DFT results

[r²SCAN+rVV10] surface-fluorinated monoclinic ZrO2(-111) (F coverage: 18.0 atoms/nm²), ligand transfer F* + SnCl4 → Cl* + SnFCl3, which hands Cl to a top Zr atom (originally bonded to 5 F and 3 O), 1.33 nm² cell (remark: the starting site has a lower form; the surface is metastable, as it has a lower form): ZPE correction to the adsorption energy before reaction = 0.02 eV